DFT results

crystal & symmetry & system & method & remark & result \\
\hline
first transition state in the aqueous cleavage of the Si-Si bond of SiH3-SiH3 (a cluster model of silicon) by HF & - & 4 further explicit waters, etchant at 1 mol/L, associative path; at this point: Si-F forms and 2 H transfers & B3LYP-D4/C-PCM & - & Si–Si distance to the leaving group 2.341 Å; magnitude of the imaginary vibrational frequency 111 cm-1; d(Si–F) of the forming bond 2.256 Å; angle between the incoming and leaving groups at the reaction center 86 degrees \\
Re (rhenium) & P6$_3$/mmc & freestanding 1.05 nm thick membrane with (10-11) surface orientation, made, 10 atomic planes, both surfaces ending in Re 0.35 Å above the adjacent plane as cut & r2SCAN meta-GGA & this method missed its lab check on elements' work functions & work function 4.99 eV \\